Simulation summary

Mg35Mn4GeO40 (Cm)
functional: r2SCAN+U
remark: or more
largest principal value of the conduction-band effective mass tensor: 50 m0
maximum eigenvalue of the hole effective-mass tensor: 50 m0

BiNaO$_4$Ti (Pca2$_1$, No. 29)
functional: r2SCAN+rVV10
remark: or more
largest principal value of the conduction-band effective mass tensor: 50 m0
maximum eigenvalue of the hole effective-mass tensor: 50 m0

Na2Bi2Ti3O10 (Pc)
functional: r2SCAN+rVV10
remark: or more
largest principal value of the conduction-band effective mass tensor: 50 m0
maximum eigenvalue of the hole effective-mass tensor: 50 m0